Hf4NiGe4 in C2/m was studied in r2SCAN meta-GGA, where its resistivity times mean free path along worst axis equals 24.2 ×10⁻¹⁶ Ω m². Within r²SCAN+rVV10, Ca5In4Sb5 in P4nc is found to have a resistivity times mean free path along worst axis of 53.1 ×10⁻¹⁶ Ω m². Mo2SbSe2 in P21/m was studied in r2SCAN meta-GGA, where its resistivity times mean free path along worst axis equals 97.6 ×10⁻¹⁶ Ω m². Within r2SCAN meta-GGA, ScZr2In3 in Cmmm is found to have a resistivity times mean free path along worst axis of 21.7 ×10⁻¹⁶ Ω m² and a spin polarisation of current of -4 %. Within r²SCAN+rVV10, SrZrBi2 in R-3m is found to have a resistivity times mean free path along worst axis of 77.5 ×10⁻¹⁶ Ω m². Within r2SCAN meta-GGA, La8RhPd2 in C2/m is found to have a resistivity times mean free path along worst axis of 39.3 ×10⁻¹⁶ Ω m² and a spin polarisation of current of 13 %. Within r2SCAN meta-GGA, Ta2Nb3Fe in Cmmm is found to have a resistivity times mean free path along worst axis of 13.9 ×10⁻¹⁶ Ω m². Within r2SCAN meta-GGA, SrPt4B4 in I4/m is found to have a resistivity times mean free path along worst axis of 31.7 ×10⁻¹⁶ Ω m². GdURu2 in P4/mmm was studied in r2SCAN meta-GGA, where its resistivity times mean free path along worst axis equals 24.8 ×10⁻¹⁶ Ω m² and its spin polarisation of current equals -40 %. Within r2SCAN meta-GGA, LaNbRu in P4/nmm is found to have a resistivity times mean free path along worst axis of 11.2 ×10⁻¹⁶ Ω m². ScZrAu2 in P4/mmm was studied in r2SCAN meta-GGA, where its resistivity times mean free path along worst axis equals 12.8 ×10⁻¹⁶ Ω m². Y2CoSi3 in Fmmm was studied in r2SCAN meta-GGA, where its resistivity times mean free path along worst axis equals 47.4 ×10⁻¹⁶ Ω m². Within r2SCAN meta-GGA, MnCrN2 in I-42d is found to have a resistivity times mean free path along worst axis of 68.3 ×10⁻¹⁶ Ω m² and a spin polarisation of current of 82 %. Sc2Ni17 in R-3m was studied in r2SCAN meta-GGA, where its resistivity times mean free path along worst axis equals 14.2 ×10⁻¹⁶ Ω m² and its spin polarisation of current equals 49 %. Within r2SCAN meta-GGA, Hf2Zr2N3 in C2/m is found to have a resistivity times mean free path along worst axis of 20.0 ×10⁻¹⁶ Ω m². Within r2SCAN meta-GGA, Cu5Al2Si in I4/mmm is found to have a resistivity times mean free path along worst axis of 9.47 ×10⁻¹⁶ Ω m². Within r2SCAN meta-GGA, NbCuGaAl in Pmmm is found to have a resistivity times mean free path along worst axis of 18.6 ×10⁻¹⁶ Ω m². Within r2SCAN meta-GGA, Sr5Zn4In in P4/mmm is found to have a resistivity times mean free path along worst axis of 22.3 ×10⁻¹⁶ Ω m². W3Al4 in I4/mmm was studied in r2SCAN meta-GGA, where its resistivity times mean free path along worst axis equals 36.5 ×10⁻¹⁶ Ω m². ScTiCo2Sb2 in Pmn21 was studied in r2SCAN meta-GGA, where its resistivity times mean free path along worst axis equals 25.1 ×10⁻¹⁶ Ω m² and its spin polarisation of current equals -10 %. Within r2SCAN meta-GGA, Sc2Co3Zn in P63/mmc is found to have a resistivity times mean free path along worst axis of 20.4 ×10⁻¹⁶ Ω m² and a spin polarisation of current of 44 %. Within r2SCAN meta-GGA, ordered ScMg0.5Zn0.5Pt2 in R-3m is found to have a resistivity times mean free path along worst axis of 8.84 ×10⁻¹⁶ Ω m². La2Ni3Zn2 in C2/m was studied in r2SCAN meta-GGA, where its resistivity times mean free path along worst axis equals 23.1 ×10⁻¹⁶ Ω m². Within r2SCAN meta-GGA, Sc4RuInGa2 in R-3m is found to have a resistivity times mean free path along worst axis of 23.1 ×10⁻¹⁶ Ω m².